Computed values

formula  space group  system  method  remark  result
radium platinum chloride (RaPtCl₆)  R3̄m  biaxially strained by -0.75% in the (0001) plane  hybrid DFT (HSE06)  -  strain along the (0001) plane normal 0.382 %
titanium cobalt silicide (Ti₂CoSi₂)  P4/mbm  -  SevenNet-0 (machine-learned potential)  without LO-TO splitting  top zone-centre optical mode 431 cm-1
CuFeSb₂O₆  R3  -  PET-OMat-S (machine-learned potential)  -  elastic stiffness constant C44 30.15 GPa; νH 0.223; longitudinal wave velocity of the polycrystalline aggregate 4.572 km/s; vt (polycrystal) 2.731 km/s; Debye characteristic temperature from elastic data 372.8 K
La4RhAg2In  R-3m  -  DFT (PBEsol)  -  cell volume per atom 25.8 A^3/atom
Nb2AuAl3  R-3m  on the lattice of Nb2NiAl3  hybrid DFT (HSE06)  -  Hill-averaged shear modulus GH 146.8 GPa; polycrystalline Young's modulus (Hill) 363.6 GPa; elastic stiffness constant C11 395.3 GPa; elastic stiffness constant C12 112.4 GPa; elastic stiffness constant C13 148.6 GPa; elastic stiffness constant C33 498.7 GPa
iron oxide (FeO)  P6₃/mmc  spiral magnetic structure, 120° turn angle  DFT (PBEsol)  -  magnetic moment 0.00 μB/atom
iron titanium silicide (Fe₄Ti₃Si)  Im3̄m  under 15 GPa  mBEEF  -  cell volume per atom 11.2 A^3/atom
zirconium molybdenum tungsten oxide (ZrMoWO₈)  Cm  +1.5% uniaxial deformation along [010]  hybrid DFT (HSE06)  doubtful  harmonic mean of the directional hole effective masses 1.848 m_e
strontium titanium tin oxide (Sr₃TiSnO₇)  I4mm  -  HSEsol  -  calculated lowest direct bandgap 3.855 eV; harmonic mean of the directional hole effective masses 1.373 m_e
ordered Sc₀.₅Ga₀.₂₅Al₀.₂₅N  I4̄  -3% uniaxial deformation along [110]  DFT (PBEsol)  -  low-frequency dielectric constant 11.6
V-Mo-Ni compound VMoNi₈  P4/m  -  DFT (PBEsol)  -  elastic stiffness constant C33 328.6 GPa; elastic stiffness constant C44 147.0 GPa; νH 0.320; longitudinal wave velocity of the polycrystalline aggregate 6.388 km/s; vt (polycrystal) 3.289 km/s; Debye characteristic temperature from elastic data 493.6 K
Ge2H12B2N2  P21/c  at 3 GPa  MS-PBEl  -  harmonic mean of the directional hole effective masses 1.352 m_e
Cs3ScF6  Fm-3m  -  DFT (PBEsol)  doubtful  harmonic mean of the directional hole effective masses 1.785 m_e
In4GaP2Sb3  C2  -  N12  -  average DOS within approximately ±0.2 eV of the Fermi level 0.423 states/eV per atom
strontium vanadium nickel arsenide (SrVNiAs₂)  I4̄m2  -  DFT (PBEsol)  -  enthalpy of formation -0.72 eV atom⁻¹
LuMn6Se8  Fm-3m  -  DFT (r2SCAN)  not the ground state  enthalpy of formation -0.75 eV atom⁻¹
ReSTe  F4̄3m  -1.5% uniaxial deformation along [110]  DFT (PBEsol)  -  strain energy per atom 1.809 meV/atom; axial stress under uniaxial loading (tensile positive) -1.808 GPa
Mg4Ce2PtCu  Amm2  -  AM05  -  average DOS within approximately ±0.2 eV of the Fermi level 2.816 states/eV per atom; spin polarization near EF 72.39 %; largest local spin magnetic moment μ_spin 0.758 μB
Mg6MnAs2  P-62c  -  DFT (r2SCAN)  not the ground state  magnetic moment 0.39 μB/atom
Rh-In compound RhIn₃  Cmcm  -  hybrid DFT (HSE06)  -  average DOS within approximately ±0.2 eV of the Fermi level 0.262 states/eV per atom
silver hafnium tungsten oxide (Ag₂HfWO₆)  Fm3̄m  -  DFT (PBEsol)  -  me* 0.33 m_e
strontium tin selenide (SrSnSe₂)  P4/mmm  -  DFT (r2SCAN)  doubtful: the gap is so narrow that the bands may be inverted  harmonic mean of the directional hole effective masses 0.050 m_e
ordered Ga₀.₆Al₀.₄P₀.₄Sb₀.₆  I4̄m2  -  DFT (r2SCAN)  -  enthalpy of formation -0.32 eV atom⁻¹
Ti-W-Al compound Ti₂WAl₂  C2/m  biaxially strained by +2.4% in the (001) plane  DFT (r2SCAN)  -  maximum first-shell Ti–neighbour separation r_max 3.341 Å; strain along the (001) plane normal -1.430 %